{"compound": "Mo2SiGe", "space_group": "P2/m", "method": "PBEsol", "mean distance from the Mo site to its 12 nearest neighbours [Å]": 2.801}
{"compound": "TaMoPd10", "space_group": "C2/m", "method": "r2SCAN", "mean distance from the Mo site to its 12 nearest neighbours [Å]": 2.740}
{"compound": "molybdenum triboride", "space_group": "C2/m", "method": "r2SCAN", "mean distance from the Mo site to its 12 nearest neighbours [Å]": 2.366}